DFT results

Ti2SO in #44, under uniaxial strain of +2% in the [100] direction / GGA-PBEsol / energy difference ΔE with respect to the unstrained lattice 3.723 meV/atom / axial stress under uniaxial loading (tensile positive) 4.631 GPa